First-principles data

Calculations on InAl2P3 (I-4m2) (at 4 GPa) with DD-RSH-CAM yield a calculated min. direct gap of 2.550 eV.